iron carbide, (100)-oriented slab, about 8 Å thick, with Ru for the outermost Fe by revPBE -> magnetic moment per atom 1.4 μ_B/atom
Bi2InSbTe6, point defect v_Bi (q = 0) (site 1 of 2) in a sheet, 20-atom cell by DFT-HSE06 -> work function 5.5 eV
iron(III) tantalate (P21/c) by DFT-PBEsol (remark: not the ground state) -> E_f -2.2 eV/atom
Ba2SrPbO (P4/mmm), point defect Zr_Sr, under +3.6% of biaxial strain in the (001) plane, 16.7% Zr by RPBE (remark: doubtful: the moment doesn't fit the electron count, so bands are partly filled on this k-mesh) -> net magnetic moment of the simulation cell (spin only) 1.493 Bohr magnetons, largest atomic spin magnetic moment 1.030 Bohr magnetons
BeZn3S3Se (P3m1), point defect v_Zn (q = 0) (site 2 of 3), 32-atom cell by DFT-PBE -> computed widest gap in the density of states around E_F 2.460 eV, computed E_LUMO − E_HOMO 0.000 eV
Re3Co (10-10) (P63/mmc), 9.2 Å film by DFT-PBE (remark: doubtful: it includes the strain energy of another functional's geometry) -> surface energy per unit area 3.1 J/m^2
TiNbO4 (I-4m2) by DFT-PBEsol -> magnetic moment per atom 0.1 μ_B/atom
WC-type tantalum carbide (11-20), 6.0 Å film by DFT-PBE (remark: doubtful: it includes the strain energy of another functional's geometry) -> surface energy per unit area 2.6 J/m^2; vs experiment: TaC (phase not stated): mean surface energy = 1.29 J/m² (1373 K)